Task: estimate the PBEsol result for TiIn2 (space group I4/mmm, No. 139).
Answer: formation energy -0.03 eV per atom

Q: What does LDA give for BAlN2 (space group P-4m2, No. 115) (remark: doubtful: it includes the strain energy of another functional's geometry)?
A: The formation energy is -1.37 eV per atom.

Task: estimate the PBEsol result for MoAg (space group Pmma, No. 51).
Answer: formation energy 0.48 eV per atom

Q: What does PBEsol give for TlGaPAs (space group R3m)?
A: The formation energy is -0.05 eV per atom.

Task: estimate the optB88-vdW result for L10 NbIr.
Answer: formation energy -0.57 eV per atom

Task: estimate the PBE result for HfWSi (space group P3m1, No. 156).
Answer: formation energy 0.04 eV per atom

Task: estimate the PBEsol result for LaPS4 (space group I-4, No. 82).
Answer: formation energy -1.06 eV per atom

Q: What does PET-MAD-S 1.6+D3(BJ) (machine-learned potential) give for ZnGeN2 (zinc germanium nitride) (space group R-3m, No. 166)?
A: The formation energy is 0.01 eV per atom.